Simulation summary

cubic AlCuCo (F-43m, #216)
functional: PW91
net magnetization: 0.28 μB/atom